First-principles data

Na₂CrF₄ (space group P4/mmm, #123); r2SCAN+U; formation energy: -2.77 eV per atom